{"compound": "monoclinic tungsten titanium oxide (WTi3O8)", "space_group": "No. 8", "system": "-2.4% biaxial (001) strain at constant perpendicular cell length", "method": "DFT (PBEsol)", "density of electronic states g(E) within roughly 0.4 eV on either side of the Fermi level [states/eV per atom]": 0.208, "E_strain [meV per atom]": 18.40, "average in-plane stress (tensile positive) [GPa]": -11.57}
{"compound": "CrFeNi2", "space_group": "Pmmm", "method": "DFT (PBE)", "density of electronic states g(E) within roughly 0.4 eV on either side of the Fermi level [states/eV per atom]": 1.058, "maximum local spin moment [Bohr magnetons]": 2.531}
{"compound": "trigonal platinum antimonide (PtSb2)", "space_group": "No. 157", "system": "in the unit cell of PtBi2", "method": "DFT (LDA)", "density of electronic states g(E) within roughly 0.4 eV on either side of the Fermi level [states/eV per atom]": 0.436}
{"compound": "stage-2 LiC12", "system": "+1.2% uniaxial deformation along [1-100]", "method": "GFN1-xTB (tight binding)", "density of electronic states g(E) within roughly 0.4 eV on either side of the Fermi level [states/eV per atom]": 0.112, "E_strain [meV per atom]": 3.535, "axial stress under uniaxial loading (tensile positive) [GPa]": 10.99}
{"compound": "hexagonal Nb2S3Se", "space_group": "No. 187", "method": "GFN1-xTB (tight binding)", "density of electronic states g(E) within roughly 0.4 eV on either side of the Fermi level [states/eV per atom]": 1.026}
{"compound": "hexagonal rhodium boride (Rh5B4)", "space_group": "No. 194", "system": "10 GPa", "method": "DFT (PBE)", "remark": "doubtful", "density of electronic states g(E) within roughly 0.4 eV on either side of the Fermi level [states/eV per atom]": 0.320}
{"compound": "rhombohedral titanium carbide (Ti8C5)", "space_group": "No. 166", "method": "DFT (PBEsol)", "density of electronic states g(E) within roughly 0.4 eV on either side of the Fermi level [states/eV per atom]": 0.506}
{"compound": "Ti2W2AlC3", "space_group": "P3m1", "method": "WC", "density of electronic states g(E) within roughly 0.4 eV on either side of the Fermi level [states/eV per atom]": 0.292}